DFT results

| Formula | Symmetry | measured | Method | Formation energy [eV/atom] |
|---|---|---|---|---|
| LaIn2Ga | P4/mmm | - | DFT (r2SCAN) | -0.5 |
| V₄Pu₃SrO₁₆ | P4̄m2 | - | r2SCAN+U | -3.0 |
| Co₉Sc₂La | R3̄m | - | DFT (r2SCAN) | -0.1 |
| CuMo₄Nb₅ | P4/mmm | - | DFT (r2SCAN) | -0.1 |
| Al₃Ga₄ | P6₃/m | - | DFT (r2SCAN) | 0.2 |
| Ba3Am2O7 | I4/mmm | - | DFT (r2SCAN) | -3.0 |
| Pd₂Mg₃Sc₃ | P6̄2m | - | DFT (r2SCAN) | -0.5 |
| OsHgCl₆ | C2/c | - | r2SCAN+rVV10 | -0.7 |
| PbAgK₂F₈ | P1̄ | - | DFT (r2SCAN) | -2.2 |
| In₃Mn₂Sc₄C₃ | C2/c | - | DFT (r2SCAN) | -0.5 |
| Ir₂TaGe₂ | Pnnm | - | DFT (r2SCAN) | -0.5 |
| Y6P5Te | C2/m | - | DFT (r2SCAN) | -1.9 |
| Pb₃Cs₂F₈ | C2/m | - | DFT (r2SCAN) | -2.6 |
| Hf2TiNi2Pd2As4 | Pm | - | DFT (r2SCAN) | -0.8 |
| Ba2Rh3InSn4 | P-4m2 | - | DFT (r2SCAN) | -0.6 |
| BaBON | P2₁/c | - | DFT (r2SCAN) | -2.1 |
| Y4Ga2O | P21/m | - | DFT (r2SCAN) | -1.3 |
| Al₂MgTe₂Se₂ | C2 | - | r2SCAN+rVV10 | -0.9 |
| La₄GeAs₂S | P2/m | - | r2SCAN+rVV10 | -1.8 |
| Sn₂Pd₇Ba₃ | R3̄m | - | DFT (r2SCAN) | -0.6 |
| Nb₂AgSe₄ | P3m1 | - | r2SCAN+rVV10 | -0.8 |
| CoHfGe | Pnma | - | DFT (r2SCAN) | -0.6 |
| SrYMg30O32 | P4/mmm | - | DFT (r2SCAN) | -2.9 |
| Fe5NiAl6 | Cmmm | - | DFT (r2SCAN) | -0.3 |
| AgFr₂Cl₇ | I4/mmm | - | r2SCAN+rVV10 | -1.2 |
| C₁₀H₁₈O₄ | P2₁/c | - | r2SCAN+rVV10 | -0.4 |
| LiKTeCl₆ | P312 | - | r2SCAN+rVV10 | -1.4 |
| Pr₂OCl₃ | C2/m | - | r2SCAN+rVV10 | -2.9 |
| CdPt₂Rb₂ | R3̄m | - | r2SCAN+rVV10 | -0.2 |
| Al₂AgLa₆ | Immm | - | DFT (r2SCAN) | -0.2 |
| CaGeBi | Cmcm | - | r2SCAN+rVV10 | -0.5 |
| magnesium monosulfide | P6₃mc | MgS (rock salt, Fm-3m): formation enthalpy = -346 kJ/mol | DFT (r2SCAN) | -1.6 |